| formula | theory | remark | bond cleavage energy at 0 K [eV] |
|---|---|---|---|
| the gas-phase dissociation IrH(CO)3 → Ir(CO)3 + H | r²SCAN-D4//ωB97X-D3(BJ) | not checked against measurements | 3.25 |
| gas-phase dissociation Ta(NtBu)H3 → Ta(NtBu)H2 + H | r²SCAN-D4//ωB97X-D3(BJ) | not checked against measurements | 3.33 |
| reaction MoFCl5(g) → MoCl5(g) + F(g) | B2GP-PLYP-D3(BJ)//ωB97X-D3(BJ) | not checked against measurements | 2.99 |
| gas-phase dissociation HfEtCl → HfEt + Cl | r²SCAN-D4//ωB97X-D3(BJ) | not checked against measurements; the spin-orbit correction may lower a closed shell slightly too much | 5.40 |